First-principles data

Within binary-encounter-Bethe (BEB) theory on G0W0 levels//ωB97X-D3(BJ), gaseous InCl(NH3) (name: amminechloroindium) (remark: not checked against measurements) is found to have an electron-impact ionization rate coefficient (Maxwellian electrons, kT = 2 eV) of 6.2e-16 m³/s, an electron-impact ionization rate coefficient (Maxwellian electrons, kT = 3 eV) of 4.1e-15 m³/s, an electron-impact ionization rate coefficient (Maxwellian electrons, kT = 5 eV) of 2.2e-14 m³/s and an electron-impact ionization rate coefficient (Maxwellian electrons, kT = 10 eV) of 9.7e-14 m³/s. Within binary-encounter-Bethe (BEB) theory on G0W0 levels//ωB97X-D3(BJ), gaseous ZnEt2(thf) (name: diethyl(tetrahydrofuran)zinc) (remark: not checked against measurements) is found to have an electron-impact ionization rate coefficient (Maxwellian electrons, kT = 2 eV) of 7.7e-16 m³/s, an electron-impact ionization rate coefficient (Maxwellian electrons, kT = 3 eV) of 5.8e-15 m³/s, an electron-impact ionization rate coefficient (Maxwellian electrons, kT = 5 eV) of 3.6e-14 m³/s and an electron-impact ionization rate coefficient (Maxwellian electrons, kT = 10 eV) of 1.9e-13 m³/s. gaseous PtOF (name: fluorooxoplatinum) was studied in binary-encounter-Bethe (BEB) theory on G0W0 levels//ωB97X-D3(BJ) (remark: not checked against measurements; a ground state's spin is unsure), where its electron-impact ionization rate coefficient (Maxwellian electrons, kT = 2 eV) equals 1.1e-16 m³/s, its electron-impact ionization rate coefficient (Maxwellian electrons, kT = 3 eV) equals 1.1e-15 m³/s, its electron-impact ionization rate coefficient (Maxwellian electrons, kT = 5 eV) equals 8.8e-15 m³/s and its electron-impact ionization rate coefficient (Maxwellian electrons, kT = 10 eV) equals 5.1e-14 m³/s. Within binary-encounter-Bethe (BEB) theory on G0W0 levels//ωB97X-D3(BJ), gaseous CF2=CH (name: 2,2-difluorovinyl radical) (remark: not checked against measurements) is found to have an electron-impact ionization rate coefficient (Maxwellian electrons, kT = 2 eV) of 7.3e-17 m³/s, an electron-impact ionization rate coefficient (Maxwellian electrons, kT = 3 eV) of 6.8e-16 m³/s, an electron-impact ionization rate coefficient (Maxwellian electrons, kT = 5 eV) of 5.1e-15 m³/s and an electron-impact ionization rate coefficient (Maxwellian electrons, kT = 10 eV) of 3.2e-14 m³/s. Within binary-encounter-Bethe (BEB) theory on G0W0 levels//ωB97X-D3(BJ), gaseous ZrCl4(thf) (name: tetrachloro(tetrahydrofuran)zirconium) (remark: not checked against measurements) is found to have an electron-impact ionization rate coefficient (Maxwellian electrons, kT = 2 eV) of 5.3e-16 m³/s, an electron-impact ionization rate coefficient (Maxwellian electrons, kT = 3 eV) of 5.2e-15 m³/s, an electron-impact ionization rate coefficient (Maxwellian electrons, kT = 5 eV) of 3.8e-14 m³/s and an electron-impact ionization rate coefficient (Maxwellian electrons, kT = 10 eV) of 2.1e-13 m³/s. gaseous ZrCp(NH2) (name: amido(cyclopentadienyl)zirconium) was studied in binary-encounter-Bethe (BEB) theory on G0W0 levels//ωB97X-D3(BJ) (remark: not checked against measurements), where its electron-impact ionization rate coefficient (Maxwellian electrons, kT = 2 eV) equals 3e-15 m³/s, its electron-impact ionization rate coefficient (Maxwellian electrons, kT = 3 eV) equals 1.3e-14 m³/s, its electron-impact ionization rate coefficient (Maxwellian electrons, kT = 5 eV) equals 5.2e-14 m³/s and its electron-impact ionization rate coefficient (Maxwellian electrons, kT = 10 eV) equals 2e-13 m³/s. gaseous MoCl5(NMe3) (name: pentachloro(trimethylamine)molybdenum) was studied in binary-encounter-Bethe (BEB) theory on Hartree-Fock orbitals with an ωB97M-V threshold (remark: not checked against measurements; its ionization threshold is unsure), where its electron-impact ionization rate coefficient (Maxwellian electrons, kT = 2 eV) equals 4.4e-16 m³/s, its electron-impact ionization rate coefficient (Maxwellian electrons, kT = 3 eV) equals 4.3e-15 m³/s and its electron-impact ionization rate coefficient (Maxwellian electrons, kT = 5 eV) equals 3.2e-14 m³/s. gaseous NiF2 (name: nickel difluoride) was studied in binary-encounter-Bethe (BEB) theory on G0W0 levels//ωB97X-D3(BJ) (remark: not checked against measurements), where its electron-impact ionization rate coefficient (Maxwellian electrons, kT = 2 eV) equals 2.5e-17 m³/s, its electron-impact ionization rate coefficient (Maxwellian electrons, kT = 3 eV) equals 3.6e-16 m³/s, its electron-impact ionization rate coefficient (Maxwellian electrons, kT = 5 eV) equals 3.6e-15 m³/s and its electron-impact ionization rate coefficient (Maxwellian electrons, kT = 10 eV) equals 2.5e-14 m³/s. gaseous VS2 (name: vanadium disulfide) was studied in binary-encounter-Bethe (BEB) theory on Hartree-Fock orbitals with an ωB97M-V threshold (remark: not checked against measurements; its ionization threshold is unsure), where its electron-impact ionization rate coefficient (Maxwellian electrons, kT = 2 eV) equals 6.3e-16 m³/s, its electron-impact ionization rate coefficient (Maxwellian electrons, kT = 3 eV) equals 4.3e-15 m³/s, its electron-impact ionization rate coefficient (Maxwellian electrons, kT = 5 eV) equals 2.3e-14 m³/s and its electron-impact ionization rate coefficient (Maxwellian electrons, kT = 10 eV) equals 1e-13 m³/s. gaseous NbCl5(SMe2) (name: pentachloro(dimethyl sulfide)niobium) was studied in binary-encounter-Bethe (BEB) theory on Hartree-Fock orbitals with an ωB97M-V threshold (remark: not checked against measurements), where its electron-impact ionization rate coefficient (Maxwellian electrons, kT = 2 eV) equals 4.3e-16 m³/s, its electron-impact ionization rate coefficient (Maxwellian electrons, kT = 3 eV) equals 4.3e-15 m³/s, its electron-impact ionization rate coefficient (Maxwellian electrons, kT = 5 eV) equals 3.2e-14 m³/s and its electron-impact ionization rate coefficient (Maxwellian electrons, kT = 10 eV) equals 1.8e-13 m³/s. gaseous Al(OEt)3 (name: triethoxoaluminium) was studied in binary-encounter-Bethe (BEB) theory on G0W0 levels//ωB97X-D3(BJ) (remark: not checked against measurements), where its electron-impact ionization rate coefficient (Maxwellian electrons, kT = 2 eV) equals 4.1e-16 m³/s, its electron-impact ionization rate coefficient (Maxwellian electrons, kT = 3 eV) equals 3.9e-15 m³/s, its electron-impact ionization rate coefficient (Maxwellian electrons, kT = 5 eV) equals 2.9e-14 m³/s and its electron-impact ionization rate coefficient (Maxwellian electrons, kT = 10 eV) equals 1.6e-13 m³/s. Within binary-encounter-Bethe (BEB) theory on Hartree-Fock orbitals with an ωB97M-V threshold, gaseous V(NEtMe)4 (name: tetrakis(ethylmethylamido)vanadium) (remark: not checked against measurements) is found to have an electron-impact ionization rate coefficient (Maxwellian electrons, kT = 2 eV) of 1.3e-15 m³/s. Within binary-encounter-Bethe (BEB) theory on Hartree-Fock orbitals with an ωB97M-V threshold, gaseous MnOBr (name: bromooxomanganese) (remark: not checked against measurements; its ionization threshold is unsure; spin-contaminated) is found to have an electron-impact ionization rate coefficient (Maxwellian electrons, kT = 2 eV) of 2e-16 m³/s. gaseous Hf(NH2)2 (name: diamidohafnium) was studied in binary-encounter-Bethe (BEB) theory on G0W0 levels//ωB97X-D3(BJ) (remark: not checked against measurements; the spin-orbit correction may lower a closed shell slightly too much), where its electron-impact ionization rate coefficient (Maxwellian electrons, kT = 2 eV) equals 2.3e-15 m³/s, its electron-impact ionization rate coefficient (Maxwellian electrons, kT = 3 eV) equals 9.7e-15 m³/s, its electron-impact ionization rate coefficient (Maxwellian electrons, kT = 5 eV) equals 3.6e-14 m³/s and its electron-impact ionization rate coefficient (Maxwellian electrons, kT = 10 eV) equals 1.2e-13 m³/s. gaseous Ni(PH3) (name: (phosphine)nickel) was studied in binary-encounter-Bethe (BEB) theory on Hartree-Fock orbitals with an ωB97M-V threshold (remark: not checked against measurements; its ionization threshold is unsure), where its electron-impact ionization rate coefficient (Maxwellian electrons, kT = 2 eV) equals 1.1e-15 m³/s, its electron-impact ionization rate coefficient (Maxwellian electrons, kT = 3 eV) equals 5e-15 m³/s, its electron-impact ionization rate coefficient (Maxwellian electrons, kT = 5 eV) equals 2.1e-14 m³/s and its electron-impact ionization rate coefficient (Maxwellian electrons, kT = 10 eV) equals 8e-14 m³/s. gaseous TaCl3(OiPr) (name: trichloro(isopropoxo)tantalum) was studied in binary-encounter-Bethe (BEB) theory on G0W0 levels//ωB97X-D3(BJ) (remark: not checked against measurements), where its electron-impact ionization rate coefficient (Maxwellian electrons, kT = 2 eV) equals 7.1e-16 m³/s, its electron-impact ionization rate coefficient (Maxwellian electrons, kT = 3 eV) equals 5.2e-15 m³/s, its electron-impact ionization rate coefficient (Maxwellian electrons, kT = 5 eV) equals 3.4e-14 m³/s and its electron-impact ionization rate coefficient (Maxwellian electrons, kT = 10 eV) equals 1.8e-13 m³/s.